Simulation summary

Na4CuO3 (Cc) / Boltzmann equation in r2SCAN+U (remark: without scattering by spins) / ratio of the best direction's lattice thermal conductivity to the worst's at 300 K by the Boltzmann equation in r2SCAN+U: 1.23 / lattice thermal conductivity in its worst direction at 300 K by the Boltzmann equation in r2SCAN+U: 1.03 W/(m K) / mean lattice thermal conductivity at 300 K by the Boltzmann equation in r2SCAN+U: 1.14 W/(m K) / mean lattice thermal conductivity in r2SCAN+U at 300 K in grains of 50 nm: 1.1 W/(m K)
BaMg2F6 (barium magnesium fluoride) (P4/mmm, No. 123), (101) slab / DFT-r2SCAN / ionization energy: 8.62 eV
Mg2CdZnS4 (Pmn21), temperature: 300 / DFT-r2SCAN / lattice thermal conductivity in its best direction at 300 K by the Boltzmann equation in r2SCAN: 9.73 W/(m K) / mean lattice thermal conductivity with one isotope of each element at 300 K by the Boltzmann equation in r2SCAN: 8.37 W/(m K) / share of the heat-carrying phonons' scattering that is by four-phonon collisions at 300 K by the Boltzmann equation in r2SCAN: 10.3 % / free path beyond which half of the heat is carried at 300 K by the Boltzmann equation in r2SCAN: 172.1 nm / lattice thermal conductivity along a at 300 K by the Boltzmann equation in r2SCAN: 9.73 W/(m K) / lattice thermal conductivity along b at 300 K by the Boltzmann equation in r2SCAN: 6.55 W/(m K)
strontium nitride (Sr3N2) (Ia-3, No. 206) / DFT-r2SCAN / volume: 23.0 Å³/atom
Co2AsTe2 (P63/mmc, No. 194) / G0W0@r2SCAN / lifetime of electrons at 2 eV by G0W0: 4.5 fs / inelastic mean free path of electrons at 2 eV by G0W0: 1.8 nm / inelastic mean free path of electrons at 5 eV by G0W0: 2.3 nm / lifetime of holes at 2 eV by G0W0: 3.1 fs / inelastic mean free path of holes at 2 eV by G0W0: 0.7 nm
Zn4TeS3 (R3m), temperature: 300, grain: 20, mass of: Te, mass: 65.0 / Boltzmann equation in r2SCAN+rVV10, with Te's mass set to 65 / mean lattice thermal conductivity at 300 K by the Boltzmann equation in r2SCAN, with one element's mass changed: 14.40 W/(m K) / lattice thermal conductivity in its best direction at 300 K by the Boltzmann equation in r2SCAN, with one element's mass changed: 15.08 W/(m K) / lattice thermal conductivity in its worst direction at 300 K by the Boltzmann equation in r2SCAN, with one element's mass changed: 13.06 W/(m K) / ratio of the best direction's lattice thermal conductivity to the worst's at 300 K by the Boltzmann equation in r2SCAN, with one element's mass changed: 1.15 / mean lattice thermal conductivity with one isotope of each element at 300 K by the Boltzmann equation in r2SCAN, with one element's mass changed: 15.02 W/(m K) / mean width of the phonons, as a share of their frequency, at 300 K by the Boltzmann equation in r2SCAN, with one element's mass changed: 2.10 %
Y2BiO2 (yttrium bismuth oxide) (I4/mmm, No. 139) / DFT-r2SCAN / bulk modulus: 76 GPa
Mn2Ge3O8 (P4332, No. 212) / r2SCAN+U / shear modulus: 49 GPa / Young's modulus: 132 GPa
NiHfCl6 (nickel hafnium chloride) (P-31c, No. 163), (0001) slab / r2SCAN+rVV10 / surface energy: 0.11 J/m2
Cr3La2Sr2SbO12 (C2/m, No. 12) / DFT-HSE06 / highest vibration at Γ, without the longitudinal shift, in HSE06: 793 cm⁻¹ / strength of the strongest infrared line in HSE06: 1919 km/mol per formula unit / strength per volume of all the infrared lines in HSE06: 76.94 km/mol per Å³ / share of the strongest infrared line in the strength of all, in HSE06: 10 %
Li-Cu-Al compound Li5CuAl2 (R-3m, No. 166) / DFT-r2SCAN / calculated band gap: 0.00 eV
MgCd (Pmma) / r2SCAN+rVV10 / net magnetic moment: 0.00 μB/atom
B1 lithium hydride, (100) slab / DFT-r2SCAN / surface energy: 0.37 J/m2
Cd4ZnSe5 (cadmium zinc selenide) (I-4, No. 82), temperature: 900, bands: hse06, carriers: electrons, doping: 19 / strained cells' levels (r2SCAN, without spin-orbit coupling) / electrons' deformation potential: 4.4 eV
Ba4TiSn3O12 (barium titanium tin oxide) (P4/mmm, No. 123) / DFT-r2SCAN / formation energy: -2.69 eV/atom
MgCd3S4 (magnesium cadmium sulfide) (P-43m, No. 215) / r2SCAN+rVV10 / hydrostatic piezoelectric coefficient: 0.0 pC/N / largest piezoelectric shear coefficient: 13.1 pC/N / largest coupling of a shear thickness vibration: 5.82 %
hexagonal GaYO3 (P63cm, No. 185) / G0W0 with spin-orbit coupling / calculated band gap: 5.36 eV
SrSnO2 (strontium tin oxide) (Pmmn, No. 59), (001) slab / r2SCAN+rVV10 / surface energy: 0.22 J/m2
NaSc3H14P8O24 (P-1, No. 2) / the Bethe-Salpeter equation for an X-ray absorption spectrum (on r2SCAN's bands) (remark: at one of P's 4 sites) / cross-section at the first peak of the P K edge by the Bethe-Salpeter equation: 0.59 Mb
Bi24V2O41 (bismuth vanadium oxide) (P222, No. 16) / DFT-PBEsol / formation energy: -1.39 eV/atom
Cs3BS3 (P21/c, No. 14) / DFT-r2SCAN / bulk modulus: 14 GPa
Cr2(PO4)(P2O7) (C2/c) / r2SCAN+U / density: 3.24 g/cm³ / energy above competing phases: 12 meV/atom
Sn4TeS3 (Pm, No. 6), temperature: 600, bands: hse06, doping: 19 / r2SCAN's bands fitted to HSE06's (with spin-orbit coupling) / band gap of the bands used, in HSE06 with spin-orbit coupling, negative for an overlap: 0.67 eV
Lu2CdS4 (Fd-3m) / DFT-r2SCAN / density: 5.78 g/cm³ / energy above competing phases: -23 meV/atom / cohesive energy: 4.97 eV/atom; vs measured: density = 5.91 g/cm³ (spinel, calculated from lattice parameters)